formula; symmetry; case; functional; remark; result
pristine Cu(111); -; "Cl atom (bonded to Mo, and to 2 Cu of the surface; one of 2 alike) of intact adsorbed MoCl5, surface coverage 1.14 nm⁻²"; RPBE ΔSCF on r2SCAN+rVV10 geometries; "not checked against measurements; may include a change of magnetic state"; Cl 2p3/2 binding energy shift relative to Cl bonded to H in gas-phase HCl (work function of the adsorbate-free surface added) -4.26 eV
beta-Si3N4; P63/m; substitutional P on the Si site, charge -2, spin 1/2, about C1 symmetry, nucleus: Si with 4 N at 1.73 to 1.74 Å, 5.55 Å from the atom with the most spin; DFT-HSE06; this charge is never the stable one; "local spin population from Voronoi analysis 0.001 electrons; net s-electron spin within the atom's projector augmented-wave sphere 0.001 electrons"
bare Co(0001) surface; -; "reaction [C4H9S]* + Hf(NMe2)4 → NMe2* + [C4H9S]Hf(NMe2)3 (Hf(NMe2)4 = tetrakis(dimethylamido)hafnium) at a full inhibitor layer of butanethiol (bound by BuSH → C4H9S* + ½ H2; 6.1 per nm²), less one molecule per cell,, 1.47 nm² periodic slab, gas held at 10 Pa"; transition-state theory on optB88-vdW//r2SCAN+rVV10; "not checked against measurements; an inhibitor lifts off the surface, over an unknown barrier; from a constrained structure, not a true saddle; the final products' energy is unknown; with estimated vibrations"; "common logarithm of the net per-site reaction rate in s⁻¹ at 150 °C, competition from other reactions ignored -44.1; common logarithm of the net per-site reaction rate in s⁻¹ at 250 °C, competition from other reactions ignored -36.7; common logarithm of the net per-site reaction rate in s⁻¹ at 350 °C, competition from other reactions ignored -31.7"
N_O defect in a-In-Ga-O (In/Ga = 3/1); -; O site with Ga–O = 1.97 Å and In–O = 2.12, 2.19, 2.32 Å before defect formation; DFT-r2SCAN; "a learned potential made the glass; not checked against measurements, and a related check on crystals missed; a single hole may be bound too weakly; one site in one model"; "donor ionization energy (+/0) 0.30 eV; (0/-) acceptor level below the conduction band -0.04 eV; (+/0) donor level above the valence band 1.09 eV; acceptor ionization energy (0/-) 1.43 eV"
substitutional In at the Al site 2.1 Å below the Al/Co-terminated CoAl(110) surface; -; -; BEEF-vdW on rescaled rev-vdW-DF2 geometries; "the same calculation in rev-vdW-DF2 missed its lab check on pure metals; run without spin, though it may be magnetic"; "E_form(In_Al) with respect to InH3(g) − 3/2 H2(g) and solid Al 0.22 eV; segregation energy ΔE_seg referenced to a like site 4.1 Å beneath the surface (negative values favour this site) -0.04 eV"
gaseous Ru(PhEt)(cod); -; name: (1,5-cyclooctadiene)(ethylbenzene)ruthenium; PBE0-D3(BJ)//ωB97X-D3(BJ); "not checked against measurements; the ion is at best metastable; a dipole-bound anion wouldn't show in this basis"; adiabatic electron affinity (AEA) -0.33 eV
S at a Σ = 13 (431)[-111] symmetric tilt GB in body-centred cubic Mo; -; 1.01 nm² per solute atom; DFT-PBEsol; only its sign in r2SCAN was checked against measurements; ΔW_sep per solute atom (Rice-Wang), as-cleaved solute site, negative for embrittlement -2.15 eV
silanol-terminated SiO2 (α-cristobalite, (101) face) with 4.9 single ≡Si–OH sites per nm²; -; "C atom (in a molecule with no bond to the surface; bonded to H, 2 C and Ru; one of 10 alike) of intact adsorbed RuCp2, surface coverage 0.61 nm⁻²"; HSE06 ΔSCF on r2SCAN+rVV10 geometries; its lab check passed, but had no case like this; C 1s core ionization energy (relative to the vacuum level of the surface with no adsorbate, calibrated using one experimental peak) 290.29 eV
gaseous TiF2(NMe2); -; name: (dimethylamido)difluorotitanium; ωB97X-D3(BJ); -; zero-point energy correction 2.351 eV
CHCHC adsorbed on Si/Ti-terminated C54-TiSi2(131) (axes a < b < c); -; -; rev-vdW-DF2; -; "net QTAIM charge on the adsorbate -2.33 e; adsorption-induced work function shift Δφ for a surface area of 1.11 nm² per adsorbate -0.03 eV; highest adsorbate normal-mode frequency (harmonic approximation) 3016 cm⁻¹"
bare CoSi2(111), ending in a Si-Co-Si trilayer; -; "C atom (bonded to H and 2 C, and to Co of the surface; one of 2 alike) of intact adsorbed CpH, coverage 0.91 per nm²"; r2SCAN ΔSCF on r2SCAN+rVV10 geometries; not checked against measurements; "core-level C 1s binding-energy shift (relative to C bonded to H and 2 C in gaseous CpH, 1.35 and 1.46 Å from its heavy neighbours, after adding the adsorbate-free surface's work function) -1.04 eV; initial-state part of the C 1s shift (relative to C bonded to H and 2 C in gaseous CpH, 1.35 and 1.46 Å from its heavy neighbours, after adding the adsorbate-free surface's work function) 2.16 eV; final-state (screening) part of the C 1s shift (relative to C bonded to H and 2 C in gaseous CpH, 1.35 and 1.46 Å from its heavy neighbours, after adding the adsorbate-free surface's work function) -3.20 eV"
gaseous Mo(SiH3O)(OH)I2; -; -; PW6B95-D3(BJ)//ωB97X-D3(BJ); the singlet is spin-contaminated, so the true gap may be twice this; E(singlet) − E(triplet) 29.5 kJ/mol
initially bare rutile TiO2(110), after adsorbing 0.9 HCl per nm²; -; 1.15 nm² cell; rev-vdW-DF2//r2SCAN+rVV10; sensitive to the slab's thickness; change in the vacuum level from the unmodified surface, with potentials aligned deep in the slab 0.12 eV
gaseous ReCl; -; name: rhenium monochloride; r2SCAN-D4//ωB97X-D3(BJ); not checked against measurements; anion vertical electron detachment energy (VEDE) 1.62 eV
scandium–technetium neutral-atom pair in isolation; -; spin-polarized (unrestricted), lowest state found; scalar-relativistic PBE0; unlike r2SCAN's; net number of unpaired spins at a separation of 0.4 Å 2
gaseous Si(OH)(OtBu)3; -; -; PBE0-D3(BJ); -; "molecular dipole 0.44 D; energy of the highest occupied molecular orbital -7.74 eV; theoretical energy difference between the LUMO and the HOMO 7.48 eV; ZPE correction to the electronic energy 1038.4 kJ/mol; standard entropy S° at 298 K 638 J/(mol K); harmonic IR peak position of the most intense band 1099 cm⁻¹"